DFT results

Calculations on neutral antisite Pt on the In sublattice (Pt(In)) in Pt₄InP in P4/mmm (24-atom cell, from the pure elements) with r2SCAN yield an E_form of 2.07 eV.
Calculations on Pd₄Cu₃In₂ in C2/m with PBEsol (remark: without LO-TO splitting) yield a maximum zone-center phonon frequency (no LO-TO splitting) of 208 cm-1.
With r2SCAN, we obtain for a neutral Ta-on-Nb antisite in TaNbMo6 in P4/mmm (32-atom cell, from the pure elements) an E_form of -0.12 eV.
With r2SCAN+D4, we obtain for a neutral In-on-Al antisite (site 2 of 2) in In5Al3N8 in Pm (32-atom cell, from the pure elements) (remark: doubtful: it includes the strain energy of another functional's geometry) an E_form of 3.35 eV.
Calculations on a P dopant on a S site (P(S)) (site 3 of 3) in TaW₂S₅Se in Cm (5% P) with rVV10 yield an electronic density of states near the Fermi level (within about 0.4 eV) of 0.439 states/eV per atom.
With HSE06, we obtain for Ge substituting for Sb (site 2 of 3) in Ga3AlAsSb3 in P1 (1 in 12) a computed widest gap in the density of states around E_F of 0.450 eV and a computed ε(lowest unoccupied) − ε(highest occupied) of 0.000 eV.
Calculations on the (010) facet of Ru₃GaAl₂ in Cmmm (6.3 Å film) with HSE06 yield an electronic density of states near the Fermi level (within about 0.2 eV) of 0.541 states/eV per atom.
Calculations on the (001) surface of Pb2SnS3 in Immm (12.4 Å film) with PBEsol yield a specific surface energy of 0.36 J m⁻².
With LDA, we obtain for a freestanding sheet of Te₂As₂S in R-3m (3 layers) a cleavage energy E_cl of 0.23 J m⁻².
Calculations on NbSn₂PtS₈ in P2/m with r2SCAN+D3(BJ) yield a volume of 21.7 Å3/atom.
With r2SCAN, we obtain for a neutral vacancy on the Ge sublattice (V(Ge)) in GeBrAt in P3m1 (27-atom cell) a computed widest gap in the density of states around E_F of 1.939 eV and a computed ε(lowest unoccupied) − ε(highest occupied) of 0.000 eV.
Calculations on the (11-20) facet of ordered AlP₀.₂₅As₀.₇₅ in P3m1 (9.9 Å film) with r2SCAN+rVV10 yield a computed lowest direct bandgap of 2.155 eV.
With HSE12s, we obtain for Ni4Co8Pd3Pt in P3m1 an electronic density of states near the Fermi level (within about 0.4 eV) of 0.264 states/eV per atom, a spin polarisation in the vicinity of the Fermi level of 5.39 % and a highest spin moment of any atom of 2.352 μ_B.
Calculations on Ge₂Mg₂S₃Te in Cm with mBJ yield a median optical transition energy of 3.942 eV.
With PBEsol, we obtain for In₅N₂As₂Sb in R3m a volume of 23.7 Å3/atom.
Calculations on the (110) facet of pyrite PdN₂ (6.9 Å film) with LDA (remark: doubtful: it includes the strain energy of another functional's geometry) yield a specific surface energy of 0.35 J m⁻².
With PET-MAD-S 1.6+D3(BJ) (machine-learned potential), we obtain for Rb2TeBr4I2 in I4/m an E_form of -1.31 eV atom⁻¹.
Calculations on the (11-20) surface of Mg2Cd3S3Se2 in R3m (8.3 Å film) with HSE06 yield a computed lowest direct bandgap of 2.771 eV.
Calculations on a Lu dopant on a Ca site (Lu(Ca)) in CaCdPH in P6₃mc (1 in 8) with optB86b-vdW (remark: doubtful: it includes the strain energy of another functional's geometry) yield a substitutional energy of 1.00 eV.
Calculations on CsLiTeBr₄Cl₂ in C2 with PBEsol (remark: doubtful) yield an average electron effective mass of 1.46 mₑ.
Calculations on a neutral vacancy on the Cs sublattice (V(Cs)) in CsLaTe₂ in R-3m (28-atom cell, from the pure elements) with r2SCAN yield an E_form of 3.35 eV.
With r2SCAN+SOC, we obtain for the (110) facet of Ca₄Au₅In in P4/mmm (7.6 Å film) an electronic density of states near the Fermi level (within about 0.2 eV) of 0.533 states/eV per atom.
With r2SCAN, we obtain for Cr₂GaC MAX phase in P6₃/mmc an electronic density of states near the Fermi level (within about 0.4 eV) of 0.816 states/eV per atom.
Calculations on a neutral native Sr interstitial (Srᵢ) in SrRhAs in P6₃/mmc (24-atom cell) with LDA yield an electronic density of states near the Fermi level (within about 0.4 eV) of 0.664 states/eV per atom.